Simulation summary

B2 C1 S1 (No. 122), B self-interstitial ($\mathrm{B_{i}}$) by r²SCAN with HSE06 band edges (remark: further charges may be stable) → number of unpaired electrons per defect of charge +1 0.00, number of unpaired electrons per defect of charge 0 1
tetragonal zirconia, Zr vacancy ($\mathrm{V_{Zr}}$) by r²SCAN with HSE06 band edges → number of unpaired electrons per defect of charge 0 2